Calculated properties

PBEsol predicts that trigonal Ga<sub>8</sub>P<sub>4</sub>As<sub>3</sub>Sb in No. 156 has a V/N of 22.0 Å^3/atom.